c-boron arsenide, tin-on-arsenic substitution
functional: HSE06
nearest-neighbour Sn–B distance, charge state 0: 2.18 Å
off-centre displacement of the Sn atom at charge 0: 0.03 Å